Crystal	Space group	Theory	V/N [Å³ per atom]
NiPt2 intermetallic	Pm	r2SCAN	14.0